Sr2MnOsO6 [C2/m] was studied in r2SCAN, where its crystal density equals 7.13 g/cm^3, its E_hull (compound itself excluded from the hull) equals 12 meV/atom, its atomization energy per atom equals 5.52 eV/atom and its DOS at the Fermi level equals 0.10 per eV per atom.
PaRu₂Ga intermetallic [P6₃/mmc] was studied in r2SCAN, where its volume equals 17 Å³ per atom.